| Compound | Symmetry | Method | Result |
|---|---|---|---|
| BaLa2Ni4Ga2 | C2/m | r2SCAN | plasma frequency 2.88 eV; rms Fermi velocity 3.11 ×10⁵ m/s; resistivity times mean free path 20.4 ×10⁻¹⁶ Ω m²; lowest plasma frequency 2.19 eV; highest plasma frequency 3.60 eV; resistivity times mean free path along best axis 14.8 ×10⁻¹⁶ Ω m² |
| hexagonal Mn₆Sn₆Tb | No. 191 | r2SCAN | mean Bader basin volume (Tb) 18.2 Å³; mean Bader basin volume (Mn) 14.4 Å³; mean Bader basin volume (Sn) 25.2 Å³ |